DFT results

| compound | symmetry | functional | result |
|---|---|---|---|
| Cs5CdNi4F15 | P63/mmc | r2SCAN+U | cesium phonon band centre 69 1/cm; cadmium phonon band centre 138 1/cm; nickel phonon band centre 232 1/cm; fluorine phonon band centre 259 1/cm |
| lithium tetraborate | #110 | r2SCAN | lithium phonon band centre 343 1/cm; boron phonon band centre 901 1/cm; oxygen phonon band centre 588 1/cm |
| boron suboxide | #166 | r2SCAN | boron phonon band centre 770 1/cm; oxygen phonon band centre 627 1/cm |
| SrMg3Si2 | C2/m | r2SCAN | strontium phonon band centre 97 1/cm; magnesium phonon band centre 215 1/cm; silicon phonon band centre 220 1/cm |
| Ba2MgC6O6N6 | R-3 | r2SCAN | barium phonon band centre 98 1/cm; magnesium phonon band centre 290 1/cm; carbon phonon band centre 986 1/cm; oxygen phonon band centre 517 1/cm; nitrogen phonon band centre 716 1/cm |
| cesium silver indium chloride double perovskite | #225 | r2SCAN+rVV10 | cesium phonon band centre 53 1/cm; silver phonon band centre 79 1/cm; indium phonon band centre 135 1/cm; chlorine phonon band centre 143 1/cm |
| half-Heusler SnPtTi | #216 | r2SCAN | titanium phonon band centre 230 1/cm; platinum phonon band centre 124 1/cm; tin phonon band centre 154 1/cm |
| NaC2O2 | #14 | r2SCAN | sodium phonon band centre 178 1/cm; carbon phonon band centre 915 1/cm; oxygen phonon band centre 464 1/cm |
| Sc3CuO | Cmcm | r2SCAN | scandium phonon band centre 209 1/cm; copper phonon band centre 133 1/cm; oxygen phonon band centre 340 1/cm |
| Hf2Se3S | #31 | r2SCAN+rVV10 | hafnium phonon band centre 109 1/cm; selenium phonon band centre 158 1/cm; sulfur phonon band centre 259 1/cm |
| BiSr3N | #194 | r2SCAN+rVV10 | strontium phonon band centre 119 1/cm; bismuth phonon band centre 58 1/cm; nitrogen phonon band centre 378 1/cm |
| KAs4O6(N3) | P6/mmm | r2SCAN | potassium phonon band centre 86 1/cm; arsenic phonon band centre 230 1/cm; oxygen phonon band centre 462 1/cm; nitrogen phonon band centre 584 1/cm |